| Formula | Symmetry | Case | Theory | Remark | Result |
|---|---|---|---|---|---|
| SiH3F* → SiH3* + F* on the Si-terminated Mo3Si(110) surface | - | - | r2SCAN+rVV10//rev-vdW-DF2 | the same calculation in rev-vdW-DF2 missed its lab check | activation barrier from the adsorbed reactant 0.55 eV; energy of the transition state relative to the gas-phase reactant -1.17 eV |
| C2H6 adsorbate on Ni-terminated δ-Ni2Si(100) (lattice axes b < a < c) | - | - | r2SCAN+rVV10//rev-vdW-DF2 | the same calculation in rev-vdW-DF2 missed its lab check on binding energies | harmonic free energy of adsorption at 10 Pa (200 °C) 0.54 eV; harmonic free energy of adsorption at 10 Pa (300 °C) 0.75 eV; harmonic free energy of adsorption at 10 Pa (400 °C) 0.95 eV |
| alpha-quartz SiO2 | P3_221 | point defect Sb(Si), charge 0, spin 1/2, about C1 symmetry, nucleus: O with 1 Si at 1.62 Å and 1 Sb at 1.90 Å, 1.9 Å from the atom with the most spin | DD-PBE0 on HSE06 geometries | - | isotropic ¹⁷O hyperfine coupling a -36.6 MHz; axial ¹⁷O hyperfine coupling b (A∥ = a + 2b) -7.21 MHz; quadrupole coupling eQVzz/h of ¹⁷O -6.55 MHz; net spin on the atom (in its Voronoi cell) 0.038 electrons |
| dissociation of adsorbed SiHF into adsorbed SiF and H on Mo(110) | - | - | rev-vdW-DF2 | - | Si-H distance in the transition state (breaking bond) 2.09 Å; magnitude of the transition state's imaginary frequency (rigid slab) 407 cm-1; net Bader charge on the adsorbate in the transition state -0.50 e; zero-point correction to the forward barrier -0.05 eV |